Simulation summary

r2SCAN+U predicts that CoMn₂O₄ [P4₁] has a nearest neighbours (Mn–O) of 1.90 Å and a nearest neighbours (Co–O) of 2.05 Å. r2SCAN gives Cu₆AuAl₂ [P1̄] a permittivity at 633 nm (ε1) of -12 and a permittivity at 633 nm (ε2) of 4.5.